Simulation summary

Within vdW-DF2, Al2Li3 [R-3m, No. 166] is found to have a volume of 16.4 Å³ per atom. ordered In0.5Al0.5P [I-42d, No. 122] was studied in DFT-PBE, where its lattice constant a equals 5.730 Å and its lattice constant c equals 11.406 Å.